Calculated properties

- trigonal Nb$_3$SnS$_5$Se$_3$ in P3m1, at a pressure of 1 GPa: r2SCAN+rVV10 ΔV/V -2.536 %
- tetragonal CrHfF$_6$ in I4/mmm, at a pressure of 6 GPa: PBEsol ΔV/V -6.764 %
- tetragonal Mg$_2$Pt$_2$ZnIn in P-4m2, at a pressure of 8 GPa: r²SCAN ΔV/V -7.096 %
- tetragonal Co$_9$ZnGa$_2$ in P4/mmm, at a pressure of 8 GPa: PBEsol ΔV/V -3.469 %
- MoTiCSi in R3m, at 1.5 GPa: r²SCAN ΔV/V -0.816 %
- 3R-tantalum diselenide in R3m, at a pressure of 4 GPa: r2SCAN+D3(BJ) ΔV/V -7.154 %
- trigonal Ga$_6$Al$_2$Se$_5$S$_3$ in P3m1, at a pressure of 1 GPa: HSE06+D3 ΔV/V -3.947 %
- tetragonal La$_3$SnN$_2$ in I4/mmm, at a pressure of 3 GPa: r²SCAN ΔV/V -3.341 %
- tetragonal YWO$_4$ in I4$_1$/a, at a pressure of 3 GPa: r²SCAN ΔV/V -2.237 %
- trigonal Mg$_3$Hg$_3$Se$_4$Te$_2$ in P3m1, at a pressure of 2 GPa: r²SCAN ΔV/V -3.995 %
- IrNi5 in P-62m, at 16 GPa: PBEsol ΔV/V -5.514 %
- EuCu2Si2 in I4/mmm, at 8 GPa: PBEsol ΔV/V -6.167 %